Task: estimate the rev-vdW-DF2//r2SCAN+rVV10 result for the etch step (*O)2SiF2 + H2O(g) → (*O)SiF2(OH) + *OH (H2O breaking the Si-O back bond; once the site has reacted with 1 HF) on amorphous SiO2 with 1.4 free OH per nm² (at the Si that starts bonded to F at 1.58, F at 1.58, O at 1.59 and O at 1.61 Å, whose 1.61 Å bond breaks, 1.45 nm² cell) (remark: not checked against measurements; one patch of a glass that a learned potential made; one site of one small amorphous model; the surface is metastable, as it has a lower form).
Answer: adsorption energy before reaction (negative if bound) -0.44 eV and reaction energy (from the separated reactants to the product) -0.83 eV

Task: estimate the LC-ωPBE-D3(BJ)/SMD//B3LYP-D4 result for the oxidative attack of aqueous H₂O₂, together with HF, on the Si–Ge bond of the SiGe model cluster Si(GeH₃)₂(OH)-GeH₃ (multi-step oxidation pathway, 3 extra explicit waters, 1 mol L⁻¹ pre-associated etchant) (remark: this method missed its lab check; the change with temperature is unreliable; a structure keeps a stray imaginary mode; ωB97M-V's barriers for Ge and SiGe are far above those from measured etch rates).
Answer: log10 of the Eyring rate per bond in s⁻¹ (80 °C, 1 mol/L of preassociated etchant) -4.9

Task: estimate the DD-PBE0 on HSE06 geometries result for P on In's site next to a vacancy of In in zinc-blende InP (F-43m) (charge 0, spin 1/2, about Cs symmetry, nucleus: P with 4 In at 2.56 to 2.57 Å, 4.06 Å from the atom with the most spin) (remark: a lower, rearranged state exists; the isotropic part lacks core polarization).
Answer: isotropic ³¹P hyperfine coupling a 25.9 MHz and axial ³¹P hyperfine coupling b (A∥ = a + 2b) 15.4 MHz

Task: estimate the hybrid DFT (HSE06) result for near-interface Ge dangling bond (back bonds: 2 Ge, 1 O) in HfO₂ on Ge(001) (0.4 Å into the Ge from interface 2, the lower (001) face of Ge against HfO2, total charge 0, reaction: Ge-H + H′2 → Ge-H′ + HH′) (remark: one path at one site in one model; an end point may not be fully relaxed; more than one step, with one saddle converged; not checked against measurements).
Answer: energy of the transition state relative to the neutral passivated site alone and H2 in the gas 1.17 eV

Q: What does LAK on r2SCAN geometries give for an In atom (bonded to 6 O; 3.50 Å from the defect) at an O vacancy with one H 2.5 Å away (charge -1; as H on metal; the missing O was bonded to 2 In, 1 Ga and 1 Zn; the metals nearest to the vacant site are In at 1.6 Å, Ga at 1.7 Å, Zn at 2.3 Å, In at 2.6 Å and In at 3.5 Å) in amorphous InGaZnO_x (In/Ga/Zn molar ratio 2/3/1) (remark: such values missed their lab check, which had only other elements; a learned potential made the glass; metals trap two of the electrons, and in HSE06 such forms are almost never as stable as charge +1)?
A: The quadrupole coupling C_Q of ¹¹⁵In is -85 MHz.

Task: estimate the hybrid DFT (HSE06) result for a silicon-on-hafnium antisite defect adjacent to titanium incorporated on the hafnium sublattice (Si_Hf–Ti_Hf) in zircon-type hafnium(IV) silicate (charge +1, spin 1/2, about C1 symmetry, nucleus: Ti with 7 O at 1.88 to 2.17 Å, part of the defect, 5.41 Å from the atom with the most spin) (remark: transition-metal guests' couplings missed their lab check).
Answer: isotropic ⁴⁷Ti hyperfine coupling a 0.05 MHz and axial ⁴⁷Ti hyperfine coupling b (A∥ = a + 2b) -0.03 MHz

Q: What does DFT (r2SCAN) give for a Ga atom (bonded to 4 O at 1.84 to 1.91 Å) (the lower in coupling of 2 such) in a-InGaO (In:Ga = 1:5) (undefected host, quenched structure no. 8) (remark: such values missed their lab check; a learned potential made the glass)?
A: The quadrupole coupling C_Q of ⁷¹Ga is -17.7 MHz and the field-gradient asymmetry η is 0.70.

Task: estimate the RPBE//rev-vdW-DF2 result for the reaction Ni(tmeda)Cl2* → NiCl2* + tmeda* on Ni(111) (tmeda: tetramethylethylenediamine) (remark: may be bound too weakly, as this method favours another spin; the barrier may be far too high, as the path may not begin at the reactant's lowest pose; it probably has a faster way to split; only an estimate, as no saddle converged).
Answer: activation barrier from the adsorbed reactant 0.57 eV and energy of the transition state relative to the gas-phase reactant 0.38 eV